Simulation summary

PET-OMat-S (machine-learned potential) gives CdFeSeTe in R3m (remark: not the ground state) a lowest optical phonon at the zone centre (negative if imaginary) of 38.46 cm⁻¹. GFN1-xTB (tight binding) predicts that PbSi2N4 in Cc has a lowest optical phonon at the zone centre (negative if imaginary) of 79.63 cm⁻¹.